[PET-MAD-S 1.6 (machine-learned potential)] GeSb₂SeTe₃, 2D sheet, -1.5% in-plane biaxial strain: E(ε) − E(0) = 2.387 meV per atom, average in-plane stress (tensile positive) = -1.209 N/m
[GLLB-SC] In₂GaAlN₄ [Pm], uniaxial strain ∥ [010]: +1%: harmonic mean of the directional hole effective masses = 0.480 m_0
[PBEsol] nickel(II) orthosilicate spinel: electron band mass = 0.95 m_0
[r²SCAN+rVV10] Ga3V3N8 [P-6]: E_f = -0.7 eV atom⁻¹
[SCAN] Ir₂Pd [I4/mmm], uniaxial strain ∥ [001]: -4.5%: N(E) within ~0.2 eV of E_F = 0.979 states/eV per atom, E(ε) − E(0) = 26.95 meV per atom, uniaxial stress (+ tensile, − compressive) = -14.02 GPa
[HSE06] HgZnSe2 [P-4m2]: calculated minimum direct band gap = 0.924 eV
[PBEsol] Al₃GaBi₄ [P4̄3m]: unit-cell parameter a = 6.351 Å, density = 6.396 g/cm^3, average nearest-neighbor distance = 2.749 Å
[PBE] Sc5In2N7 [C2/m]: harmonic mean of the directional hole effective masses = 0.493 m_0
[r2SCAN] Y₂Re₄SiGeC₂ [Amm2], -1.2% isotropic strain within the (001) plane: volume per atom = 16 A^3/atom
[r2SCAN] WNb₂C₃ [P3̄m1], -1% isotropic strain within the (0001) plane: calculated energy gap = 0.0 eV
[PBE] 4H-SiC [P63mc], started as P63mc (form 1): E_f = -0.3 eV atom⁻¹ [observed: formation enthalpy = -0.345 eV/atom (4H)]
[SCAN] Hf₂Nb₂CN₃ [Pm]: N(E) within ~0.2 eV of E_F = 0.248 states/eV per atom
[LDA] 2H-SiGe: polycrystalline transverse sound velocity = 3.822 km s⁻¹, Debye temperature from elastic constants = 457.1 K
[BLYP] Cd3HgZn2Te6 [P3m1], at 3 GPa: electron band mass = 0.06 m_0
[EAM (force field)] Ag₃Cu₄Al₃ [P3m1], +4.5% equibiaxial strain in (0001), other strain components zero: E(ε) − E(0) = 44.14 meV per atom, average in-plane stress (tensile positive) = 9.062 GPa
[PBE] BaSc₂NbO₆ [R32], cell parameters taken from SrSc₂NbO₆: average nearest-neighbor distance = 2.025 Å, mean distance d_avg of the 3 nearest atoms from the Ba site = 2.501 Å
[GFN1-xTB (tight binding)] NbWS₂Se₂ [P3m1], -1.6% isotropic strain within the (0001) plane: volume per atom = 17 A^3/atom
[LAK] Y2GeSiO7 [Cm], -1.5% biaxial strain in the (010) plane: calculated minimum direct band gap = 5.009 eV
[HSE06@PBE] aluminum antimonate [P3₁21]: calculated energy gap = 4.4 eV
[r²SCAN+D3(BJ)-ATM] HgZnSSe [R3m] (remark: doubtful: the gap is so narrow that the bands may be inverted): electron band mass = 0.06 m_0
[PET-OMat-S (machine-learned potential)] NbTaCr₂N₂ [P4mm]: volume per atom = 11 A^3/atom
[PBEsol] potassium disilicate [I4₁/a]: E_f = -2.6 eV atom⁻¹ [observed: K2Si2O5 (γ): formation enthalpy = -593.5 kcal/mol, or -2.86 eV/atom (298 K)]
[TPSS] GeSSe [C2] (remark: doubtful): N(E) within ~0.4 eV of E_F = 0.204 states/eV per atom
[r²SCAN+D3(BJ)] CuBiSCl₂ [Cmcm] (remark: doubtful): harmonic mean of the directional hole effective masses = 1.169 m_0